{"compound": "Au2CuNi", "space_group": "P4/mmm, #123", "method": "DFT-r2SCAN", "cell volume per atom [Å³ per atom]": 14.2}
{"compound": "Ag2HfO5Ti", "space_group": "Cmm2, #35", "method": "DFT-r2SCAN", "cell volume per atom [Å³ per atom]": 13.7}